Computed values

With r2SCAN, we obtain for Co₅GaS₈ [F-43m] a net magnetic moment of 0.00 μB/atom. With r2SCAN, we obtain for UNiSi [Pnma] a net magnetic moment of 0.00 μB/atom. With r2SCAN+rVV10, we obtain for CsRb₂O [C2/c] a net magnetic moment of 0.00 μB/atom. Calculations on VRh₃In₂ [P4/mmm] with r2SCAN yield a net magnetic moment of 0.00 μB/atom.